Simulation summary

PBEsol+D3(BJ) run on γ-GaSe (remark: doubtful: it includes the strain energy of another functional's geometry) finished: total energy with respect to the P63/mmc structure = -0.29 meV/atom
r2SCAN run on tetragonal Zr2Si3C5 (space group I-4m2) finished: formation energy = -0.2 eV atom⁻¹